First-principles data

crystal  space group  theory  result
Na2TlMnCl8  #2  r2SCAN+U+rVV10  closest Mn–Cl contact distance 2.27 Å; closest Tl–Cl contact distance 2.48 Å; closest Na–Cl contact distance 2.72 Å
YNiRuGe2  I-4m2  r²SCAN  bare Drude plasma energy 4.01 eV; smallest eigenvalue of the unscreened plasma frequency tensor 3.42 eV; lowest plasmon energy ħω_pl 2.06 eV; width of the transparent region above the plasmon frequency 0.00 eV; plasmonic FOM (−Re ε/Im ε) at 633 nm 0.25; solar absorptance of an opaque sample 45 %
Y6P3Se2S  #12  r²SCAN  E_f -2.08 eV atom⁻¹
La2Ag2Al3  #63  r²SCAN  lanthanum 5d density of states at the Fermi energy per eV per lanthanum atom 1.01; lanthanum 4f density of states at the Fermi energy per eV per lanthanum atom 0.080; silver 4d density of states at the Fermi energy per eV per silver atom 0.10; aluminum 3p density of states at the Fermi energy per eV per aluminum atom 0.71
In2Nb3Se4S2  #187  r2SCAN+rVV10  indium 5s density of states at the Fermi energy per eV per indium atom 0.039; indium 5p density of states at the Fermi energy per eV per indium atom 0.11; niobium 4d density of states at the Fermi energy per eV per niobium atom 0.81; selenium 4p density of states at the Fermi energy per eV per selenium atom 0.11; sulfur 3p density of states at the Fermi energy per eV per sulfur atom 0.059
GaSnGe2  #122  r²SCAN  reflectance dip wavelength 540 nm; dip reflectivity R_dip 28 %
LaPtH5  #15  r²SCAN  E_f -0.56 eV atom⁻¹
RbAg4Cu3F12  Im-3  r2SCAN+U  n(F 2p) per atom summed over filled states 5.7; barycentre of the filled part of the F 2p band referenced to the Fermi energy -4.29 eV
CaNpRh5P2  P4/mmm  r²SCAN  closest Rh–P contact distance 2.30 Å; closest Np–Rh contact distance 2.87 Å; closest Ca–Rh contact distance 3.07 Å
K2LiAgSe2  #72  r2SCAN+rVV10  E_f -1.10 eV atom⁻¹
Zn3P2S8  #118  r²SCAN  energy separation ΔE to the next valence band 0.10 eV
MgCdS2  #12  r²SCAN  electron band mass 0.36 m_e
Ti3Mn  #71  r²SCAN  titanium 3d density of states at the Fermi energy per eV per titanium atom 0.64; manganese 3d density of states at the Fermi energy per eV per manganese atom 0.30
U2SnS6  #12  r2SCAN+rVV10  computed E_g^dir 0.92 eV; bandgap calculated with spin–orbit coupling (SOC) 0.79 eV
Ac2AsH2Cl  #164  r²SCAN  n(Ac 6d) per atom summed over filled states 1.8; occupied Ac 6d band center relative to the valence band maximum -2.38 eV; n(Ac 5f) per atom summed over filled states 0.4; occupied Ac 5f band center relative to the valence band maximum -1.95 eV; n(As 4s) per atom summed over filled states 1.4; occupied As 4s band center relative to the valence band maximum -8.71 eV
SrTiF6  #225  r2SCAN shifted to the HSE06 gap  threshold energy for direct absorption of 10 per micrometer 7.68 eV; direct absorption coefficient at 589 nm 0.00 per μm; η_max of an ideal 0.5 μm thick solar cell (direct transitions only) 0.0 %